Computed values

Within r2SCAN+rVV10, a free-standing (111) film of 5 cation layers cut from polar orthorhombic (Pca21) Hf0.5Zr0.5O2 (polar axis c, Hf and Zr in alternate planes, in-plane lattice relaxed, with areas as cut, with 1 × (OH⁻ added on the positive face and H⁺ added on the negative face) per 45 Å² cell) (remark: the same calculation in HSE06 missed its lab check; sensitive to the arrangement of H; the k-mesh can miss a band edge) is found to have an ionization energy (IE) from the bulk VBM at the face with positive polarization charge of 6.58 eV and an E_vac − E_VBM(bulk) at the negative polar surface of 6.47 eV.

an isolated slab of 6 cation layers cut parallel to the (100) plane of β-Ga2O3 (space group C2/m) (indexed on a 12.2 × 3.0 × 5.8 Å cell, 2×1 cell, with 1 × (O replaced by 2 Cl) on each face per 35 Å² cell) was studied in one-shot HSE06 on r2SCAN+rVV10 orbitals and geometries (remark: not checked against measurements; the k-mesh can miss a band edge), where its ionization energy averaged over both surfaces equals 9.09 eV, its depth of the conduction band minimum below the vacuum level, averaged over both faces equals 5.76 eV and its calculated electronic band gap (counting any surface states) equals 3.33 eV.

Within r2SCAN+rVV10, an isolated slab with 8 metal-atom layers built from bulk non-polar Pbcn ZrO2 in the (100) orientation (bare slab, Miller indices for a 5.0 × 5.6 × 5.2 Å cell) (remark: not checked against measurements; the Pbcn crystal isn't quite a minimum; it may have no barrier to the lower form; only metastable; the k-mesh can miss a band edge) is found to have an ionization energy averaged over both surfaces of 7.28 eV, a depth of the conduction band minimum below the vacuum level, averaged over both faces of 3.39 eV and a calculated electronic band gap (counting any surface states) of 3.89 eV.

a free-standing ZrO2 slab (parent phase: monoclinic P21/c, orientation: (-111), cation layers: 6) (unpassivated, 44 Å² cell containing 2 La_Zr and 1 oxygen vacancy, dopants in the first cation layer at the surface) was studied in r2SCAN+rVV10 (remark: not checked against measurements; the k-mesh can miss a band edge), where its dopant-side surface ionization potential equals 5.35 eV, its energy from the valence band maximum to the vacuum level at the far face equals 6.85 eV, its electron affinity (EA) at the face closest to the dopants equals 1.46 eV, its depth of the conduction band minimum below the vacuum level of the far face equals 2.96 eV and its calculated electronic band gap (counting any surface states) equals 3.89 eV.

a free-standing (100) slab of polar orthorhombic (Pca21) HfO2 with 6 cation layers (polar axis c, 1×2 cell, bare, doped with 1 Ti for Hf per 51 Å² cell, dopants in the outermost cation layer) was studied in r2SCAN+rVV10 (remark: not checked against measurements; the k-mesh can miss a band edge), where its dopant-side surface ionization potential equals 8.49 eV, its energy from the valence band maximum to the vacuum level at the far face equals 7.66 eV, its electron affinity (EA) at the face closest to the dopants equals 4.32 eV, its depth of the conduction band minimum below the vacuum level of the far face equals 3.49 eV and its calculated electronic band gap (counting any surface states) equals 4.17 eV.

a free-standing Hf0.5Zr0.5O2 slab (parent phase: monoclinic P21/c, orientation: (-111), cation layers: 6) (Hf and Zr in alternate planes, bare, doped with 1 Si for Hf per 44 Å² cell, dopants in the middle layers) was studied in one-shot HSE06 on r2SCAN+rVV10 orbitals and geometries (remark: not checked against measurements; the k-mesh can miss a band edge), where its depth of the valence band maximum below the higher of the two surface vacuum levels equals 7.60 eV, its ionization energy (IE) on the side with the lower vacuum energy equals 7.14 eV, its χ (face with higher E_vac) equals 2.79 eV, its EEA on the low-vacuum-level side of the slab equals 2.34 eV and its calculated electronic band gap (counting any surface states) equals 4.80 eV.

Within r2SCAN+rVV10, a free-standing (111) slab of polar orthorhombic (Pca21) HfO2 with 5 cation layers (polar axis along c, under +3% biaxial strain, clean surfaces) (remark: the same calculation in HSE06 missed its lab check; the k-mesh can miss a band edge) is found to have an ionization energy (IE) from the bulk VBM at the face with positive polarization charge of 6.73 eV and an E_vac − E_VBM(bulk) at the negative polar surface of 7.54 eV.

a freestanding anatase (I41/amd) TiO2 (112) slab with 6 cation layers (1 NH3 adsorbed on each surface per 29 Å² cell) was studied in HSE06 on r2SCAN+rVV10 geometries (remark: not checked against measurements; sensitive to the arrangement of H; the k-mesh can miss a band edge), where its ionization energy averaged over both surfaces equals 6.97 eV, its depth of the conduction band minimum below the vacuum level, averaged over both faces equals 3.12 eV and its calculated electronic band gap (counting any surface states) equals 3.86 eV.